Formula  Symmetry  Method  Energy of mixing from In4P3As and Ga4P3As in the Amm2 structure [meV/atom]
InGa3P3As  Amm2  PBE  37.15